Calculated properties

Q: What does SevenNet-0 (machine-learned potential) give for Sr2AgInO4 (space group P4/mmm)?
A: The cell volume per atom is 18.4 Å³ per atom.

Task: estimate the GGA-PBEsol result for ordered Ga0.625Al0.375N (space group Cm, no. 8).
Answer: lattice constant a 10.24 Å, cell length b 6.309 Å, c 7.487 Å, ρ 5.097 g cm⁻³, mean nearest-neighbour distance 1.913 Å and conventional unit-cell parameter β 133.1 degrees

Task: estimate the PBE0 result for La3Si2N3O4 (space group Immm, no. 71) ((001) in-plane biaxial strain of +2.25%).
Answer: calculated band gap 2.99 eV

Q: What does GGA-PBEsol give for SbBN2 (space group P3m1, no. 156)?
A: The formation energy is 0.26 eV/atom.